Calculated properties

amorphous oxide with a metal composition of In:Ga:Zn = 3:1:2, In atom (bonded to 5 O; 3.96 Å from the defect) at interstitial H (charge -1; as a hydroxyl; nearest metals In at 2.7 Å, In at 2.8 Å, In at 2.8 Å, Ga at 2.9 Å and Zn at 3.3 Å) by LAK on r2SCAN geometries (remark: such values missed their lab check, which had only other elements; a learned potential made the glass; it may ionize in a larger cell; metals trap two of the electrons, and in HSE06 such forms are almost never as stable as charge +1) → quadrupole coupling C_Q of ¹¹⁵In 263 MHz
a bilayer of α-In2Se3 (fourfold side down) on α-In2Se3 (fourfold side up) in AcBbA CbBaC stacking, sites lettered from the bottom, anions in capitals by HSE06 on r2SCAN+rVV10 geometries (remark: not checked against measurements) → valence band maximum relative to the vacuum above (at 0.30 of the way from Γ to M) -6.953 eV, share of the valence band maximum on layer 1 from the bottom 50 %, share of the valence band maximum on layer 2 from the bottom 50 %, conduction band minimum relative to the vacuum above (at Γ) -5.681 eV, share of the conduction band minimum on layer 1 from the bottom 50 %, share of the conduction band minimum on layer 2 from the bottom 50 %
Si(100)-(2×1), with one NH2 and one H on each dimer, and every NH2 on the same side of the row, surface N atom (bonded to H and Si, and to Si of the adsorbate; donating an H bond to N; level with the adsorbate-free surface's top heavy atom) beside the adsorbed product of the step N-H* + SiMe3(NMe2) → N-SiMe3* + HNMe2, coverage 0.85 per nm² by PBEsol ΔSCF on r2SCAN+rVV10 geometries (remark: its lab check passed, but had no case like this; the product may have lower forms) → core-level N 1s binding energy (from the vacuum level of the adsorbate-free surface, calibrated to one measured line) 401.53 eV
the gas-phase reaction Al(NMe2)3 → AlH(NMe2)2 + MeN=CH2 by transition-state theory on PBE0-D3(BJ) (remark: not checked against measurements; the saddle lies below the separated products) → log10 of the high-pressure rate constant in s⁻¹ (200 °C) -5.7, log10 of the high-pressure rate constant in s⁻¹ (300 °C) -2.3, log10 of the high-pressure rate constant in s⁻¹ (400 °C) 0.1
m-ZrO2, Pt_Zr, global-minimum configuration found for each charge state by DD-r2SCAN (remark: the supercell may bias an open shell's anisotropy; not checked against measurements) → slope of the formation energy with tensile biaxial strain in the (001) plane (charge +1, Fermi level at the valence band top) 143 meV/%, slope of the formation energy with tensile strain under uniaxial stress along [100] (charge +1, Fermi level at the valence band top) 11 meV/%
wz-CoO(0001) with 5.7 bridging OH nm⁻², as a model of the native oxide on cobalt, inhibitor layer of pyridine (bound by pyridine → pyridine*), 1.40 nm² supercell by HSE06-D3(BJ)//r2SCAN+rVV10 (remark: r2SCAN+rVV10 missed its lab check on layers' densities and losses; this layer may not form) → saturation coverage (until sites run out or further molecules gain over 0.5 eV less than the first) 2.8 molecules per nm²
clean NiAl(110) surface, C atom (bonded to 2 H, C and Ga; C-C 1.52 Å, C-Ga 1.99 Å) of intact adsorbed GaEt3, adsorption density 1.08 nm⁻² by r2SCAN ΔSCF on r2SCAN+rVV10 geometries (remark: not checked against measurements; at best metastable, as a reacted form is lower) → core-level C 1s binding-energy shift (relative to C bonded to 2 H, C and Ga in gaseous GaEt3, after adding the adsorbate-free surface's work function) -1.17 eV, initial-state part of the C 1s shift (relative to C bonded to 2 H, C and Ga in gaseous GaEt3, after adding the adsorbate-free surface's work function) 0.75 eV, final-state (screening) part of the C 1s shift (relative to C bonded to 2 H, C and Ga in gaseous GaEt3, after adding the adsorbate-free surface's work function) -1.92 eV
AlH2(CH3)* → AlH(CH3)* + H* on the Al-terminated θ-CuAl2(001) surface by rev-vdW-DF2 (remark: this method puts whole depositions too far uphill) → reaction energy (each species adsorbed separately) 0.21 eV